DFT results

Calculations on the fluorine interstitial in alpha-quartz silica [P3_221] (net spin 0 μB at charge +1 and 1 μB at charge 0, in a metastable form at charge +1) with HSE (remark: the same atoms are lower as another defect; such values missed their lab check) yield a reorganisation energy λ for q = 0, starting at the q = +1 equilibrium geometry of 5.43 eV.